* BeN₂Th in I4̄2d, #122: r2SCAN ΔE_f -1.1 eV per atom
* N₅TaW₂ in Pca2₁, #29: r2SCAN theoretical density 12.16 g cm⁻³, E_hull (compound itself excluded from the hull) 24 meV/atom, atomization energy per atom 6.73 eV per atom
* As₂Cu₂MnO₈Zn in C2/m, #12, start: HSE06: G₀W₀@HSE06 G₀W₀(HSE06) fundamental gap 1.99 eV, smallest direct QP gap between same-spin bands from one-shot GW on HSE06 2.15 eV, CBM spin splitting ΔE_CBM (G₀W₀/HSE06) 0.00 eV, valence band edge spin splitting (HSE06+G0W0) 0.00 eV
* MgB6H5 in Imma: r2SCAN rigidity modulus 5 GPa, E 12 GPa